Simulation summary

HSE06 predicts that a Sc atom occupying an Al lattice site (Sc_Al) in CuAu-I GaAlAs2 (an ordered alloy) has a distance from the Sc atom to its nearest neighbour, As (charge 0) of 2.59 Å and a displacement of the Sc atom from the lattice site (charge 0) of 0.02 Å.